First-principles data

We ran DFT (r2SCAN) on Cu2In2MgS5 (Cm, monoclinic) (+3% equibiaxial strain in (010)) and found that its calculated band gap is 0.19 eV.
When ordered Sn0.5Si0.125Ge0.375 (Pmm2, orthorhombic) (+2.25% [001]/[100] shear strain) is calculated with mBEEF, the density of states within about 0.2 eV of the Fermi level is 0.064 states/eV per atom.